Calculated properties

Sn6Se5Te (space group C2/m, #12), 2 GPa by SevenNet-0 (machine-learned potential) => cell volume per atom 27.5 Å³ per atom
ZrTiS4 (space group P2/m), +3% biaxial strain in the (100) plane by optB88-vdW => E(ε) − E(0) 18.67 meV per atom, average in-plane normal stress (+ tensile, − compressive) 4.438 GPa
Lu6O3N2 (space group C2/m), +1.5% biaxial strain in the (100) plane by PET-MAD-S 1.6 (machine-learned potential) => E(ε) − E(0) 6.170 meV per atom, average in-plane normal stress (+ tensile, − compressive) 4.415 GPa
Pt2Nb2VS10 (space group P-3m1, #164) by r2SCAN+D3(BJ) => cell volume per atom 19.0 Å³ per atom